Simulation summary

compound  space group  theory  volume [Å³ per atom]
Cs2SrCo2F8  R-3m, no. 166  PBE+U  20.0